DFT results

formula  space group  system  functional  result
K3O(N3)  Cc  -  r²SCAN+rVV10  atomic volume 19.2 Å^3/atom
Ti3W2Si3  P63/mcm  -  PBE  atomic volume 15.3 Å^3/atom
CsCr3O8  P-3m1  transition: Néel  r²SCAN+U fit to orders  Weiss constant from a fit to ordered spin states -65 K
rock-salt magnesium polonide  -  -  HSEsol  net magnetization 0.00 Bohr magnetons per atom
KAgNi2F6  Pmn21  -  r²SCAN+U  atomic volume 12.6 Å^3/atom
FeOsO4  P2/c  -  r²SCAN+U  net magnetization 0.00 Bohr magnetons per atom
CsNaTl2Be2F8  P-3m1  -  HSE06  calculated lowest direct bandgap 6.57 eV; density 5.34 g cm⁻³; energy relative to competing phases -5 meV per atom
Sr2CoH5  I4mm  start: HSE06  G₀W₀@HSE06  lowest direct QP gap from one-shot GW starting from HSE06 1.55 eV; excess of the smallest direct quasiparticle bandgap over the fundamental one in one-shot GW from HSE06 0.03 eV